Simulation summary

| Compound | System | Method | Remark | Zero-phonon line for hole capture in charge state -2 [eV] |
|---|---|---|---|---|
| diamond-cubic Ge | substitutional potassium impurity | HSE06 | an unsure finite-size correction; a charge may not be stable; not converged with the cell's size; this method missed its lab check on levels | 0.54 |